DFT results

rVV10 run on SnMo3Te8 [Pmm2] finished: lowest Γ-point phonon frequency excluding acoustic modes (imaginary reported as negative) = -46.83 cm^-1
MACE-MPA-0+D3(BJ) (machine-learned potential) run on BaAl2TiO6 [P4/mmm] finished: bulk modulus B0 = 183 GPa
GLLB-SC run on alpha-PbF2, ε_biax = +3.6% in the (001) plane finished: harmonic mean of the directional hole effective masses = 2.105 m₀
r²SCAN+D3(BJ) run on Hf2ZrTiO8 [I-4], ε_biax = -2.4% in the (100) plane finished: V/N = 10.5 Å^3/atom
DFT (PBEsol) run on Ag6GaSb [Pmm2] finished: V/N = 17.5 Å^3/atom
DFT (PBEsol) run on NbRuNiSi2 [I-4m2] (remark: doubtful: it includes the strain energy of another functional's geometry) finished: formation enthalpy = -0.52 eV per atom
PBE+D3(BJ) run on ordered Ge0.5Si0.5C [P-6m2], +1.5% (0001) biaxial strain, out-of-plane dimension fixed finished: avg. NN distance rNN = 1.852 Å, shortest Ge–X distance (X in the first shell) = 1.852 Å, longest Ge–neighbour distance in the first coordination sphere = 1.852 Å
PET-OMAD-S (machine-learned potential) run on ordered Mg0.5Zn0.5O [Pmmn], under uniaxial strain of +1.2% in the [001] direction finished: strain-induced change in total energy = 1.067 meV atom⁻¹, tension-positive uniaxial stress = 2.952 GPa
HSE06@PBE run on ZnPbO2 [P4mm], [110] axis strained by +1.6%, remaining dimensions unchanged finished: calculated direct band gap = 3.069 eV
HSEsol run on HfSiO4 [Cmmm] finished: calculated direct band gap = 3.461 eV
PET-OMat-S (machine-learned potential) run on delafossite LuAgO2 [R-3m], +0.5% uniaxial strain along [11-20] finished: strain-induced change in total energy = 0.181 meV atom⁻¹, tension-positive uniaxial stress = 0.763 GPa
DFT (PBE) run on Bi2Te3, ultrathin sheet (remark: doubtful) finished: harmonic mean of the directional hole effective masses = 0.681 m₀
PBE0@PBE run on Bi2Te2Se, ultrathin sheet, strained +2.4% along both in-plane axes finished: CBM depth below vacuum = 4.49 eV
MACE-MPA-0 (machine-learned potential) run on AlB3N4 [R3m], external pressure of 3 GPa finished: V/N = 7.0 Å^3/atom
revPBE run on LuS [P6_3/mmc] (remark: doubtful: it includes the strain energy of another functional's geometry) finished: ΔE relative to the B1 phase = 77.46 meV atom⁻¹
DFT (PBEsol) run on CdMgC2S6 [R-3] finished: harmonic mean of the directional hole effective masses = 1.093 m₀